Calculated properties

Task: estimate the LAK ΔSCF on r2SCAN geometries result for an O atom (of a hydroxyl; neighbours Ga at 1.93 Å (which has 4 O), In at 2.13 Å (5 O); H at 1.000 Å; 1.0 Å from the defect) at interstitial H (charge -1; as a hydroxyl; nearest metals Ga at 2.4 Å, In at 2.5 Å, Zn at 2.7 Å, In at 2.9 Å and In at 3.0 Å) in InGaZnO$_{4}$ (amorphous, low density, 4.75 g/cm³) (remark: a learned potential made the glass; metals trap two of the electrons, and in HSE06 such forms are almost never as stable as charge +1; without the cell's charged background, about 0.2 eV higher per unit of positive charge).
Answer: XPS chemical shift ΔE$_{b}$ of the O 1s level relative to its mean in the defect-free film 0.75 eV